Simulation summary

r2SCAN gives interstitial H in Ti2NbGe2 (P4/mbm) an E_bind (single H interstitial) of 0.69 eV, a relaxation volume Ω_rel of an interstitial hydrogen atom of 1.6 Å³ and a H-induced change in net cell magnetic moment (one atom added) of 0.00 Bohr magnetons.
r2SCAN gives Hᵢ in orthorhombic Dy₂FeN₃ (Immm) (remark: 4f moments left out) an E_bind (single H interstitial) of -0.64 eV, a relaxation volume Ω_rel of an interstitial hydrogen atom of 0.8 Å³ and a H-induced change in net cell magnetic moment (one atom added) of 1 Bohr magnetons.
r2SCAN gives Hᵢ in monoclinic Hf₈C₂O (C2/m) an E_bind (single H interstitial) of 0.81 eV, a relaxation volume Ω_rel of an interstitial hydrogen atom of 2.2 Å³ and a H-induced change in net cell magnetic moment (one atom added) of 0.00 Bohr magnetons.
r2SCAN predicts that Hᵢ in orthorhombic WCoB (Pnma) has an E_bind (single H interstitial) of -0.98 eV, a relaxation volume Ω_rel of an interstitial hydrogen atom of 2.2 Å³ and a H-induced change in net cell magnetic moment (one atom added) of 0.00 Bohr magnetons.